DFT results

r²SCANh gives cubic zinc manganese indium oxide (Zn₇MnIn₁₆O₃₂) in P4̄3m (remark: the magnetic order is undecided) a net moment of 0.1 μB/atom.
r2SCAN gives cubic manganese cobalt boride (MnCo₁₀B₃) in Fm3̄m a net moment of 1.2 μB/atom.
HSE06 predicts that monoclinic Br₂F₂Si in C2/c has a calculated least direct gap of 6.28 eV and a calculated band gap with spin-orbit coupling of 6.14 eV.
r2SCAN predicts that TlDy6S4 in Cmcm has a bulk modulus of 87 GPa.